Crystal & Symmetry & Case & Theory & Average nearest-neighbor distance [Å] & Height difference between the highest and lowest nuclei in the film [Å] & Shortest interatomic distance [Å] \\
\hline
Rb$_2$NiBr$_5$(100) slab & I4mm & 18.6 Å thick film & HSE06 hybrid DFT & 2.689 & 18.32 & 2.366 \\
PtNi$_8$(100) slab & I4/mmm & 11.2 Å thick film & r2SCAN meta-GGA & 2.417 & 9.809 & 2.328 \\
Pd8Te & I4/mmm & (100) surface, 8.3 Å film & r2SCAN meta-GGA & 2.689 & 6.810 & 2.674 \\
CoNbGe$_2$(100) slab & P4/nmm & 9.2 Å thick film & r2SCAN meta-GGA & 2.472 & 7.697 & 2.282 \\
Y$_2$IrIn(110) slab & P4/mmm & 7.3 Å thick film & r2SCAN meta-GGA & 2.988 & 5.025 & 2.769 \\
Hf$_2$Co$_3$Al(10$\bar{1}$0) slab & P6$_3$/mmc & 8.7 Å thick film & GGA-PBEsol & 2.473 & 7.322 & 2.250 \\
Ta$_3$WMo(110) slab & C2/m & 8.6 Å thick film & r2SCAN meta-GGA & 2.639 & 7.328 & 2.559 \\
Cs$_2$PbCl$_2$At$_2$(100) slab & I4/mmm & 14.1 Å thick film & HSE06 hybrid DFT & 3.185 & 11.53 & 2.736 \\